## CsCdCoH6 (space group P312), at 6 GPa
r2SCAN results
effective mass of electrons: 1.02 mₑ

## Cu3Ti4 (space group I4/mmm)
EAM (force field) results
lowest optical phonon frequency at Γ (imaginary shown as negative): 97.43 cm⁻¹

## VSe2 (space group P63mc)
vdW-DF2 results
largest local spin magnetic moment μ_spin: 1.038 μ_B

## Ti5Ir3 (space group Im-3m)
PBEsol results
DOS near E_F (about ±0.2 eV): 0.921 states/eV per atom
Voigt–Reuss–Hill shear modulus: 63.16 GPa
Young's modulus (Voigt–Reuss–Hill average): 172.5 GPa
C11: 267.1 GPa
C12: 187.6 GPa
C44: 86.13 GPa